Calculated properties

Formula  Symmetry  Case  measured  Functional  Remark  Ionization energy [eV]
(100)-oriented BiCuO3 surface  #62  top layer Bi, then 2 O, from the bulk band edges  -  DFT (r2SCAN)  -  4.24
(210)-oriented ordered Mg0.75Cd0.25Te surface  #215  top layer Cd (out of MgCd), then half a plane of Te, half a plane of Mg and 2 Te, from the bulk band edges  -  r2SCAN+rVV10  -  5.77
(001)-oriented La2Ti4O11 surface  #15  top layer 2 O, then LaTiO, from the bulk band edges  -  DFT (r2SCAN)  -  6.49
(011)-oriented AgGaTeSe surface  #24  top layer Se, then Ga, from the bulk band edges  -  r2SCAN+rVV10  -  5.49
CsSmMnSe3  Cmcm  (011) surface, ending in Mn over Se, from the bulk band edges  -  r2SCAN+rVV10  4f levels left out  5.09
Bi4MnS7  C2/m  (001) surface, ending in S over Bi, from the bulk band edges  -  DFT (r2SCAN)  -  4.89
(10-10)-oriented La3CrWO6S3 surface  #176  top layer half a plane of Cr, then S, from the bulk band edges  -  DFT (r2SCAN)  -  5.24
Sr5(PO4)3F  P63/m  (0001) surface, ending in half a plane of Sr over 3 O, from the bulk band edges  -  DFT (r2SCAN)  -  5.71
(210)-oriented Ba2MgSeO6 surface  #225  top layer half a plane of Ba2O2, then O, from the bulk band edges  -  hybrid DFT (HSE06)  -  5.61
(11-23)-oriented BiCr3(BO3)4 surface  #155  top layer 2 O, then half a plane of O, B (out of BO) and 2 Cr, from the bulk band edges  -  r2SCAN+U  -  6.15
(10-10)-oriented 6H-SiC surface  #186  top layer half a plane of SiC, then SiC, from the bulk band edges  SiC (phase not stated): ionisation energy = 6.46 eV (p-type; sum of electron affinity and band gap)  DFT (r2SCAN)  -  5.85
Y3CuO6  P-1  (110) surface, ending in O over O and Y, from the bulk band edges  -  DFT (r2SCAN)  -  5.98
(001)-oriented Bi3NbO7 surface  #2  top layer half a plane of Bi, then O, from the bulk band edges  -  hybrid DFT (HSE06)  -  7.20
(-111)-oriented Cu2C3N3H5I2 surface  #2  top layer H, then N, from the bulk band edges  -  hybrid DFT (HSE06)  -  6.02
Ba2Cu(BO3)2  C2/m  (001) surface, ending in Ba over 2 O, from the bulk band edges  -  DFT (r2SCAN)  -  3.80
CsSb2F7  C2/c  (100) surface, ending in half a plane of Cs over F, from the bulk band edges  -  DFT (r2SCAN)  -  5.10
(10-11)-oriented InSiO3 surface  #162  top layer O, then O and In, from the bulk band edges  -  DFT (r2SCAN)  -  7.08
Ni(O2)2F2  Pca21  (110) surface, ending in O over O and O, from the bulk band edges  -  r2SCAN+rVV10  -  7.21
spinel Y2CdS4  Fd-3m  (110) surface, ending in half a plane of Y over S, from the bulk band edges  -  hybrid DFT (HSE06)  -  5.94
(100)-oriented Sr2SnSbAs surface  #11  top layer SnSb, then Sr, from the bulk band edges  -  r2SCAN+rVV10  -  3.99
(001)-oriented ordered CdTe0.5S0.5 surface  #122  top layer half a plane of Cd, then TeS, from the bulk band edges  -  hybrid DFT (HSE06)  -  5.73
(0001)-oriented W3Se2S4 surface  #156  top layer S, then W, S and Se, from the bulk band edges  -  hybrid DFT (HSE06)  -  5.45
Al4SbAs3  P-43m  (210) surface, ending in Al over 2 As, from the bulk band edges  -  r2SCAN+rVV10  -  5.28
(110)-oriented Cu2FeSiSe4 surface  #121  top layer Se, then 2 Cu, from the bulk band edges  -  DFT (r2SCAN)  -  5.60